Formula & Case & Method & avg. NN distance r_NN [Å] & Slab thickness between the outermost nuclei [Å] & Shortest interatomic contact [Å] \\
\hline
(100)-oriented perovskite HfSrS3 surface & t_film = 10.6 Å & HSE06 hybrid DFT & 2.553 & 9.523 & 2.334 \\